Compound	Space group	Case	Method	Remark	Result	experiment
NbCo4Al3	I4/mmm	-	SevenNet-l3i5 (machine-learned potential)	-	elastic stiffness coefficient c44 91.63 GPa; polycrystalline Poisson's ratio ν (Hill average) 0.358; speed of sound (longitudinal, polycrystalline) 6.316 km s⁻¹; transverse sound velocity vt of the polycrystalline aggregate 2.970 km s⁻¹; Debye temperature from elastic constants 428.8 K	-
Sc₂CoGa	P4/mmm	-	MACE-MPA-0 (machine-learned potential)	-	elastic stiffness coefficient c44 59.35 GPa; polycrystalline Poisson's ratio ν (Hill average) 0.273; speed of sound (longitudinal, polycrystalline) 5.308 km s⁻¹; transverse sound velocity vt of the polycrystalline aggregate 2.968 km s⁻¹; Debye temperature from elastic constants 382.6 K	-
Sc3Rh2Pt	P4/mmm	-	PET-OMAD-S (machine-learned potential)	-	elastic stiffness coefficient c44 59.07 GPa; polycrystalline Poisson's ratio ν (Hill average) 0.371; speed of sound (longitudinal, polycrystalline) 4.623 km s⁻¹; transverse sound velocity vt of the polycrystalline aggregate 2.091 km s⁻¹; Debye temperature from elastic constants 275.7 K	-
Ti₂O₃	Ia-3	-	r²SCAN	-	elastic stiffness coefficient c44 61.42 GPa; largest atomic spin magnetic moment 0.750 μB; polycrystalline Poisson's ratio ν (Hill average) 0.359; speed of sound (longitudinal, polycrystalline) 8.025 km s⁻¹; transverse sound velocity vt of the polycrystalline aggregate 3.768 km s⁻¹; Debye temperature from elastic constants 572.9 K	Ti2O3 (α-Al2O3 type (trigonal), R-3c): Debye temperature = 691.7 K (single crystal, 296 K, from elastic constants, from Hill average moduli, ultrasonic pulse); Ti2O3 (α-Al2O3 type, R-3c): Poisson's ratio = 0.302 (296 K, Hill average of single-crystal constants, ultrasonic pulse), longitudinal speed of sound = 8.523 km/s (300 K, Hill average of single-crystal constants, ultrasonic pulse), transverse speed of sound = 4.529 km/s (300 K, Hill average of single-crystal constants, ultrasonic pulse)
ordered Sn₀.₅Si₂.₅N₄	F-43m	-	r²SCAN	-	elastic stiffness coefficient c44 275.9 GPa; polycrystalline Poisson's ratio ν (Hill average) 0.222; empirical-model Hv 29.52 GPa; speed of sound (longitudinal, polycrystalline) 10.61 km s⁻¹; transverse sound velocity vt of the polycrystalline aggregate 6.338 km s⁻¹; Debye temperature from elastic constants 1002 K	-
MgIrF₆	R-3	-	r²SCAN	-	elastic stiffness coefficient c44 48.03 GPa; largest atomic spin magnetic moment 0.601 μB; polycrystalline Poisson's ratio ν (Hill average) 0.158; speed of sound (longitudinal, polycrystalline) 3.571 km s⁻¹; transverse sound velocity vt of the polycrystalline aggregate 2.276 km s⁻¹; Debye temperature from elastic constants 321.3 K	-
W₃Pt₂Ni	P4/mmm	-	PET-OMat-S (machine-learned potential)	-	elastic stiffness coefficient c44 166.7 GPa; polycrystalline Poisson's ratio ν (Hill average) 0.304; speed of sound (longitudinal, polycrystalline) 4.808 km s⁻¹; transverse sound velocity vt of the polycrystalline aggregate 2.549 km s⁻¹; Debye temperature from elastic constants 345.1 K	-
Lu₃CuSiSe₇	P6₃	-	PET-MAD-S 1.6+D3(BJ) (machine-learned potential)	-	elastic stiffness coefficient c44 30.89 GPa; polycrystalline Poisson's ratio ν (Hill average) 0.312; speed of sound (longitudinal, polycrystalline) 3.529 km s⁻¹; transverse sound velocity vt of the polycrystalline aggregate 1.844 km s⁻¹; Debye temperature from elastic constants 219.8 K	-
In₂Ga₂PSb₃	P3m1	at the lattice parameters of In₂Ga₂AsSb₃	r²SCAN	-	elastic stiffness coefficient c44 22.60 GPa; polycrystalline Poisson's ratio ν (Hill average) 0.261; speed of sound (longitudinal, polycrystalline) 3.888 km s⁻¹; transverse sound velocity vt of the polycrystalline aggregate 2.210 km s⁻¹; Debye temperature from elastic constants 234.1 K	-
MoAg₄	I4/mmm	-	EAM (force field)	-	elastic stiffness coefficient c44 45.08 GPa; polycrystalline Poisson's ratio ν (Hill average) 0.366; speed of sound (longitudinal, polycrystalline) 3.863 km s⁻¹; transverse sound velocity vt of the polycrystalline aggregate 1.774 km s⁻¹; Debye temperature from elastic constants 230.3 K	-
RbCd₄P₂Sb	R-3m	-	PET-OMat-S (machine-learned potential)	-	elastic stiffness coefficient c44 12.92 GPa; polycrystalline Poisson's ratio ν (Hill average) 0.282; speed of sound (longitudinal, polycrystalline) 3.249 km s⁻¹; transverse sound velocity vt of the polycrystalline aggregate 1.790 km s⁻¹; Debye temperature from elastic constants 194.5 K	-
KHfTe₂	R3m	-	PET-OMat-S (machine-learned potential)	-	elastic stiffness coefficient c44 19.57 GPa; polycrystalline Poisson's ratio ν (Hill average) 0.267; speed of sound (longitudinal, polycrystalline) 3.028 km s⁻¹; transverse sound velocity vt of the polycrystalline aggregate 1.708 km s⁻¹; Debye temperature from elastic constants 178.9 K	-
CaPbTe₂	P4/mmm	-	PET-MAD-S 1.6 (machine-learned potential)	-	elastic stiffness coefficient c44 14.17 GPa; polycrystalline Poisson's ratio ν (Hill average) 0.261; speed of sound (longitudinal, polycrystalline) 3.398 km s⁻¹; transverse sound velocity vt of the polycrystalline aggregate 1.933 km s⁻¹; Debye temperature from elastic constants 197.9 K	-
BaFeGeO₆	P312	-	SevenNet-l3i5 (machine-learned potential)	-	elastic stiffness coefficient c44 28.72 GPa; polycrystalline Poisson's ratio ν (Hill average) 0.349; speed of sound (longitudinal, polycrystalline) 5.108 km s⁻¹; transverse sound velocity vt of the polycrystalline aggregate 2.462 km s⁻¹; Debye temperature from elastic constants 339.3 K	-
Ru₄Cu	I4/m	-	MACE-MPA-0 (machine-learned potential)	-	elastic stiffness coefficient c44 169.4 GPa; polycrystalline Poisson's ratio ν (Hill average) 0.293; speed of sound (longitudinal, polycrystalline) 6.205 km s⁻¹; transverse sound velocity vt of the polycrystalline aggregate 3.356 km s⁻¹; Debye temperature from elastic constants 467.9 K	-
Zr₂FeNi₉	P4/mmm	-	MACE-MPA-0 (machine-learned potential)	-	elastic stiffness coefficient c44 106.9 GPa; polycrystalline Poisson's ratio ν (Hill average) 0.296; speed of sound (longitudinal, polycrystalline) 6.036 km s⁻¹; transverse sound velocity vt of the polycrystalline aggregate 3.250 km s⁻¹; Debye temperature from elastic constants 464.0 K	-
Y3IrZn2	P4/mmm	-	MACE-MPA-0 (machine-learned potential)	-	elastic stiffness coefficient c44 42.62 GPa; polycrystalline Poisson's ratio ν (Hill average) 0.293; speed of sound (longitudinal, polycrystalline) 4.052 km s⁻¹; transverse sound velocity vt of the polycrystalline aggregate 2.193 km s⁻¹; Debye temperature from elastic constants 260.4 K	-
InAl₅As₄Bi₂	P3m1	-	PET-OMAD-S (machine-learned potential)	-	elastic stiffness coefficient c44 20.31 GPa; polycrystalline Poisson's ratio ν (Hill average) 0.318; speed of sound (longitudinal, polycrystalline) 4.059 km s⁻¹; transverse sound velocity vt of the polycrystalline aggregate 2.096 km s⁻¹; Debye temperature from elastic constants 234.9 K	-
PtNi₂Si₆	I4/mmm	-	MACE-MPA-0 (machine-learned potential)	-	elastic stiffness coefficient c44 27.64 GPa; polycrystalline Poisson's ratio ν (Hill average) 0.401; speed of sound (longitudinal, polycrystalline) 5.576 km s⁻¹; transverse sound velocity vt of the polycrystalline aggregate 2.270 km s⁻¹; Debye temperature from elastic constants 314.1 K	-
FeAu4PdSb	P4/mmm	-	MACE-MPA-0 (machine-learned potential)	not the ground state	elastic stiffness coefficient c44 29.08 GPa; highest Γ-point phonon frequency of the simulation cell 167.1 cm⁻¹; polycrystalline Poisson's ratio ν (Hill average) 0.386; speed of sound (longitudinal, polycrystalline) 3.123 km s⁻¹; transverse sound velocity vt of the polycrystalline aggregate 1.346 km s⁻¹; Debye temperature from elastic constants 169.1 K	-
Zr₂CoPtCu₂Ga₂	P-4m2	-	MACE-MPA-0 (machine-learned potential)	doubtful: it relaxed to a cell whose proportions differ from the given one's by over 8%	elastic stiffness coefficient c44 52.69 GPa; polycrystalline Poisson's ratio ν (Hill average) 0.419; speed of sound (longitudinal, polycrystalline) 4.448 km s⁻¹; transverse sound velocity vt of the polycrystalline aggregate 1.656 km s⁻¹; Debye temperature from elastic constants 225.6 K	-
TiZr3S6Se2	R-3m	-	MACE-MPA-0+D3(BJ) (machine-learned potential)	-	elastic stiffness coefficient c44 27.29 GPa; polycrystalline Poisson's ratio ν (Hill average) 0.262; speed of sound (longitudinal, polycrystalline) 4.441 km s⁻¹; transverse sound velocity vt of the polycrystalline aggregate 2.521 km s⁻¹; Debye temperature from elastic constants 296.0 K	-
Bi₂Sb₂S₃	R-3m	-	PET-OMAD-S+D3(BJ) (machine-learned potential)	-	elastic stiffness coefficient c44 37.23 GPa; polycrystalline Poisson's ratio ν (Hill average) 0.311	-
CoGeO₃	R32	-	rigid-ion Morse (force field)	-	elastic stiffness coefficient c44 81.55 GPa; polycrystalline Poisson's ratio ν (Hill average) 0.291; speed of sound (longitudinal, polycrystalline) 7.124 km s⁻¹; transverse sound velocity vt of the polycrystalline aggregate 3.870 km s⁻¹; Debye temperature from elastic constants 600.3 K	-
HfTa₃C₃Si	R3m	-	MACE-MPA-0 (machine-learned potential)	-	elastic stiffness coefficient c44 63.86 GPa; polycrystalline Poisson's ratio ν (Hill average) 0.321; speed of sound (longitudinal, polycrystalline) 5.241 km s⁻¹; transverse sound velocity vt of the polycrystalline aggregate 2.693 km s⁻¹; Debye temperature from elastic constants 382.4 K	-
IrCoPb2	P4/mmm	-	MACE-MPA-0 (machine-learned potential)	-	elastic stiffness coefficient c44 4.18 GPa; polycrystalline Poisson's ratio ν (Hill average) 0.465; speed of sound (longitudinal, polycrystalline) 2.709 km s⁻¹; transverse sound velocity vt of the polycrystalline aggregate 0.689 km s⁻¹; Debye temperature from elastic constants 87.90 K	-
Sn₂Pb₃Se₂Te₃	R-3m	-	PET-OMat-S (machine-learned potential)	-	elastic stiffness coefficient c44 35.17 GPa; polycrystalline Poisson's ratio ν (Hill average) 0.289; speed of sound (longitudinal, polycrystalline) 3.122 km s⁻¹; transverse sound velocity vt of the polycrystalline aggregate 1.702 km s⁻¹; Debye temperature from elastic constants 177.6 K	-
CoNiAg₂	P-6m2	-	MACE-MPA-0 (machine-learned potential)	-	elastic stiffness coefficient c44 34.01 GPa; polycrystalline Poisson's ratio ν (Hill average) 0.338; speed of sound (longitudinal, polycrystalline) 4.440 km s⁻¹; transverse sound velocity vt of the polycrystalline aggregate 2.199 km s⁻¹; Debye temperature from elastic constants 300.3 K	-
Mg₂Pb₂SnSe₅	I4/mmm	-	PET-OMAD-S (machine-learned potential)	-	elastic stiffness coefficient c44 6.15 GPa; polycrystalline Poisson's ratio ν (Hill average) 0.330	-
BaAgSi₆	P4/mmm	at the lattice parameters of BaAgGa₆	PET-OMat-S (machine-learned potential)	-	elastic stiffness coefficient c44 9.42 GPa; polycrystalline Poisson's ratio ν (Hill average) 0.369; speed of sound (longitudinal, polycrystalline) 3.196 km s⁻¹; transverse sound velocity vt of the polycrystalline aggregate 1.455 km s⁻¹; Debye temperature from elastic constants 174.3 K	-
Ca3Al3Ge2NbO14	P321	on the lattice of Ca3Al3Si2NbO14	MACE-MPA-0 (machine-learned potential)	-	elastic stiffness coefficient c44 44.91 GPa; polycrystalline Poisson's ratio ν (Hill average) 0.342; speed of sound (longitudinal, polycrystalline) 6.544 km s⁻¹; transverse sound velocity vt of the polycrystalline aggregate 3.211 km s⁻¹; Debye temperature from elastic constants 464.3 K	-
BaSrTl₂I₆	R3	-	PET-MAD-S 1.6+D3(BJ) (machine-learned potential)	-	elastic stiffness coefficient c44 4.34 GPa; polycrystalline Poisson's ratio ν (Hill average) 0.416; speed of sound (longitudinal, polycrystalline) 1.975 km s⁻¹; transverse sound velocity vt of the polycrystalline aggregate 0.748 km s⁻¹; Debye temperature from elastic constants 69.07 K	-